Computed values

CdS₁₋ₓTeₓ (x = 0.375)/AlₓGa₁₋ₓSb (x = 0.375) interface, pseudomorphic on GaSb(110) by HSE06+SOC => band offset VBM(CdS₀.₆₂₅Te₀.₃₇₅) − VBM(Al₀.₃₇₅Ga₀.₆₂₅Sb) -1.128 eV, calculated energy gap of CdS₀.₆₂₅Te₀.₃₇₅ 1.285 eV, calculated energy gap of Al₀.₃₇₅Ga₀.₆₂₅Sb 1.047 eV